First-principles data

InGaZnO4 in the amorphous phase, O atom (bonded to 3 In and 1 Zn; 2.82 Å from the defect) at an O vacancy holding one H (charge -1; as H on metal; the missing O was bonded to 1 In and 2 Zn; nearest metals Zn at 1.9 Å, In at 2.2 Å, Zn at 2.4 Å, Ga at 3.0 Å and Zn at 3.5 Å); LAK on r2SCAN geometries (remark: such values missed their lab check; a learned potential made the glass; metals trap two of the electrons, and in HSE06 such forms are almost never as stable as charge +1); ¹⁷O quadrupole coupling constant (C_Q) 2.84 MHz
amorphous oxide of Ga and Zn in the atomic ratio 1:5, O atom (bonded to 1 Ga and 3 Zn at 1.86 to 2.23 Å), defect-free, quenched sample 2; r2SCAN with semicore states (remark: such values missed their lab check; a learned potential made the glass); ¹⁷O quadrupole coupling constant (C_Q) -1.48 MHz
In-Ga-Zn oxide (amorphous, 1:1:2 metal atomic ratio), O atom (bonded to 2 In and 2 Zn; 3.91 Å from the defect) at an O vacancy holding one H (charge +1; as H on metal; the missing O was bonded to 1 In, 1 Ga and 2 Zn; nearest metals Zn at 1.6 Å, In at 2.0 Å, Ga at 2.5 Å, Zn at 3.1 Å and Zn at 3.3 Å); HSE06 on r2SCAN geometries (remark: such values missed their lab check; a learned potential made the glass; includes a lasting rearrangement of the glass); ¹⁷O quadrupole coupling constant (C_Q) -2.02 MHz
In-Ga-Zn oxide (amorphous, 1:4:1 metal atomic ratio), O atom (bonded to 3 Ga; 3.57 Å from the defect) at an O vacancy holding two H (charge +2; as one H on metal and a hydroxyl; the missing O was bonded to 1 In and 2 Ga; nearest metals Ga at 1.6 Å, Ga at 2.0 Å, In at 2.6 Å, Ga at 3.2 Å and Ga at 3.3 Å); r2SCAN (remark: such values missed their lab check; a learned potential made the glass); ¹⁷O quadrupole coupling constant (C_Q) 3.97 MHz; asymmetry parameter of the nuclear quadrupole interaction 0.19
In-Ga-Zn oxide (amorphous, 5:1:3 metal atomic ratio), O atom (bonded to 2 In and 2 Zn; 2.78 Å from the defect) at interstitial H (charge -1; as H on metal; nearest metals In at 1.8 Å, In at 2.3 Å, In at 2.4 Å, Zn at 2.7 Å and In at 3.4 Å); LAK on r2SCAN geometries (remark: such values missed their lab check; a learned potential made the glass; usually not the lowest form at this charge; includes a lasting rearrangement of the glass); ¹⁷O quadrupole coupling constant (C_Q) 1.03 MHz
In-Ga-Zn oxide (amorphous, 4:1:1 metal atomic ratio), O atom (bonded to 3 In and 1 Zn; 3.05 Å from the defect) at interstitial H (charge -1; as a hydroxyl; nearest metals In at 2.4 Å, Zn at 2.5 Å, In at 2.5 Å, In at 2.8 Å and In at 2.9 Å); HSE06 on r2SCAN geometries (remark: such values missed their lab check; a learned potential made the glass; metals trap two of the electrons, and in HSE06 such forms are almost never as stable as charge +1; includes a lasting rearrangement of the glass); ¹⁷O quadrupole coupling constant (C_Q) 1.33 MHz
In-Ga-Zn oxide (amorphous, 2:1:1 metal atomic ratio), O atom (bonded to 3 In and 1 Zn; 3.07 Å from the defect) at an O vacancy (charge +2; the missing O was bonded to 3 In and 1 Zn; nearest metals In at 2.1 Å, In at 2.4 Å, Zn at 2.5 Å, In at 2.8 Å and Zn at 3.1 Å); LAK on r2SCAN geometries (remark: such values missed their lab check; a learned potential made the glass; includes a lasting rearrangement of the glass; the sign means little, as η is near 1); ¹⁷O quadrupole coupling constant (C_Q) 1.18 MHz
In-Ga-Zn oxide (amorphous, 10:1:1 metal atomic ratio), O atom (bonded to 2 In and 1 Ga at 1.86 to 2.15 Å), defect-free, quenched sample 2; r2SCAN with semicore states (remark: such values missed their lab check; a learned potential made the glass); ¹⁷O quadrupole coupling constant (C_Q) 4.10 MHz
In-Ga-Zn oxide (amorphous, 1:3:2 metal atomic ratio), O atom (bonded to 2 Ga and 2 Zn; 2.94 Å from the defect) at an O vacancy (charge 0; the missing O was bonded to 1 In, 1 Ga and 1 Zn; nearest metals Zn at 1.5 Å, Ga at 1.6 Å, In at 2.5 Å, Ga at 3.1 Å and Ga at 3.1 Å); LAK on r2SCAN geometries (remark: such values missed their lab check; a learned potential made the glass); ¹⁷O quadrupole coupling constant (C_Q) -2.59 MHz
amorphous In-Ga-Zn oxide (In:Ga:Zn = 1:2:1), O atom (bonded to 1 Ga and 2 Zn; to 1 In, 1 Ga and 2 Zn without the defect; 2.63 Å from the defect) at interstitial H (charge +1; as a hydroxyl; nearest metals Ga at 2.5 Å, In at 2.7 Å, Zn at 2.7 Å, In at 2.9 Å and Ga at 2.9 Å); r2SCAN (remark: such values missed their lab check; a learned potential made the glass; the sign means little, as η is near 1); ¹⁷O quadrupole coupling constant (C_Q) 2.50 MHz; asymmetry parameter of the nuclear quadrupole interaction 0.95
amorphous oxide of In and Ga in the atomic ratio 3:1, O atom (bonded to 2 In and 1 Ga; 3.63 Å from the defect) at interstitial H (charge -1; as a hydroxyl; nearest metals In at 2.6 Å, In at 2.8 Å, In at 2.8 Å, In at 2.9 Å and Ga at 3.0 Å); LAK on r2SCAN geometries (remark: such values missed their lab check; a learned potential made the glass; the structure isn't a minimum in HSE06; it may ionize in a larger cell; metals trap two of the electrons, and in HSE06 such forms are almost never as stable as charge +1; includes a lasting rearrangement of the glass); ¹⁷O quadrupole coupling constant (C_Q) 4.41 MHz
amorphous oxide of In and Ga in the atomic ratio 1:2, O atom (bonded to 3 Ga; 3.58 Å from the defect) at an O vacancy holding one H (charge -1; as H on metal; the missing O was bonded to 4 Ga; nearest metals Ga at 1.7 Å, Ga at 2.0 Å, Ga at 2.2 Å, Ga at 2.2 Å and Ga at 3.3 Å); LAK on r2SCAN geometries (remark: such values missed their lab check; a learned potential made the glass; it may ionize in a larger cell; metals trap two of the electrons, and in HSE06 such forms are almost never as stable as charge +1); ¹⁷O quadrupole coupling constant (C_Q) 5.73 MHz
In-Ga-Zn oxide (amorphous, 4:2:3 metal atomic ratio), O atom (bonded to 1 In and 2 Zn; 3.91 Å from the defect) at an O vacancy holding one H (charge +1; as H on metal; the missing O was bonded to 2 In and 2 Zn; nearest metals In at 2.0 Å, Zn at 2.2 Å, In at 2.3 Å, Zn at 2.6 Å and In at 3.4 Å); HSE06 on r2SCAN geometries (remark: such values missed their lab check; a learned potential made the glass); ¹⁷O quadrupole coupling constant (C_Q) 5.16 MHz
In-Ga-Zn oxide (amorphous, 5:1:6 metal atomic ratio), O atom (bonded to 3 In and 1 Ga; 3.31 Å from the defect) at an O vacancy (charge 0; the missing O was bonded to 2 In and 2 Zn; nearest metals In at 1.6 Å, Zn at 1.8 Å, Zn at 2.1 Å, In at 2.3 Å and Ga at 3.7 Å); LAK on r2SCAN geometries (remark: such values missed their lab check; a learned potential made the glass); ¹⁷O quadrupole coupling constant (C_Q) 2.16 MHz
amorphous oxide of In and Zn in the atomic ratio 1:1, O atom (bonded to 2 In and 2 Zn at 2.01 to 2.19 Å), defect-free, quenched sample 3; HSE06 on r2SCAN geometries (remark: such values missed their lab check; a learned potential made the glass); ¹⁷O quadrupole coupling constant (C_Q) -0.75 MHz